According to PBEsol on r2SCAN geometries, interstitial C (1.3 Å outside the electrode's outer plane; nearest its centre are C at 0.0 Å, O at 1.3 Å and O at 1.3 Å) in a stack of O-enriched TiN(001)/monoclinic ZrO2(010)/TiN(001) heterostructure (O excess of 5.5 nm⁻²) (remark: atoms' shifts narrowly missed their lab check; one small model of the interface) has an initial-state ΔBE(Ti 2p) due to the defect (single atom, higher ΔBE of 2 site types 2.7 Å from defect center) of -0.31 eV, a defect-induced initial-state O 1s CLS of a single atom at 2.8 Å from the centre of the defect of -0.09 eV, a defect-induced initial-state Ti 2p CLS of a single atom at 2.9 Å from the centre of the defect of -0.30 eV, a defect-induced initial-state Zr 3d CLS of a single atom at 2.9 Å from the centre of the defect of 0.13 eV, a defect-induced initial-state N 1s CLS of a single atom at 3.2 Å from the centre of the defect of -0.13 eV and a defect-induced initial-state Zr 3d CLS of a single atom at 3.3 Å from the centre of the defect of 0.37 eV. According to PBEsol on r2SCAN geometries, an O vacancy (1.4 Å outside the electrode's outer plane that the polarization points away from; nearest its centre are Ti at 2.0 Å, Hf at 2.1 Å and Ti at 2.2 Å) in a stack of TiN(111)/orthorhombic Hf0.5Zr0.5O2/TiN(111) stack (remark: atoms' shifts narrowly missed their lab check; one small model of the interface; the stack's own moments are left out) has a defect-induced initial-state Ti 2p CLS of a single atom at 2.0 Å from the centre of the defect of -0.24 eV, a defect-induced initial-state Hf 4f CLS of a single atom at 2.1 Å from the centre of the defect of -0.13 eV, a defect-induced initial-state Ti 2p CLS of a single atom at 2.2 Å from the centre of the defect of -0.26 eV, a defect-induced initial-state Ti 2p CLS of a single atom at 2.4 Å from the centre of the defect of -0.15 eV, a defect-induced initial-state Hf 4f CLS of a single atom at 2.5 Å from the centre of the defect of -0.26 eV and a defect-induced initial-state O 1s binding-energy shift averaged over 2 atoms 2.7 Å from the defect center of 0.09 eV.